We ran r2SCAN on Ca2Ge2O10TiZr in P-1 and found that its volume is 12.6 Å³ per atom.